Calculated properties

DFT-r2SCAN predicts that Mg2Au8Ge in Immm has a volume-normalized absorption cross section of a small nanosphere in water (400–700 nm) of 19 μm²/μm³ and a volume-normalized absorption cross section of a small nanosphere in water (700–1350 nm) of 3.3 μm²/μm³.